DFT results

HSE06@PBE gives beta-Si3N4 in P63/m (+0.75% biaxial strain in the (0001) plane) a calculated electronic band gap of 5.9 eV. Experimentally, unstrained Si3N4 (amorphous) has a band gap of 4.8 eV (photoelectron spectroscopy).
rev-vdW-DF2 predicts that TiAl in Cmmm, orthorhombic has a calculated electronic band gap of 0.0 eV. In experiments on TiAl (phase not stated), the band gap is 0 eV (metallic, no gap).
PBE0@PBE gives InGa3Al2P6 in P-4m2 (-3% biaxial strain in the (110) plane, other dimensions held) a calculated electronic band gap of 2.5 eV.
DFT-PBE gives InGa₃As₃Sb in Pmm2, orthorhombic a calculated electronic band gap of 0.0 eV.
r2SCAN+rVV10 gives InSc₃O₆ in Cm, monoclinic (biaxially strained by +3.6% in the (010) plane, cell otherwise fixed) a calculated electronic band gap of 3.6 eV.
DFT (r2SCAN) predicts that Sc₂InYN₄ in P2/m, monoclinic has a calculated electronic band gap of 1.2 eV.
rSCAN gives HAlO₂ in Pnma, orthorhombic (cell parameters taken from HGaO₂) a calculated electronic band gap of 5.2 eV.
DFT (LDA) predicts that InGaAl₂N₄ in P-42m, tetragonal has a calculated electronic band gap of 1.9 eV.
DFT-PBE gives a two-dimensional crystal of Nb₂Se₃S a calculated electronic band gap of 0.0 eV.
DFT-PBEsol predicts that TiHf in P4/mmm, tetragonal has a calculated electronic band gap of 0.0 eV.
HSE06@PBE gives AlBNAs in R3m, rhombohedral a calculated electronic band gap of 1.0 eV.
DFT (r2SCAN) gives elpasolite Cs₂NaYCl₆ a calculated electronic band gap of 5.6 eV.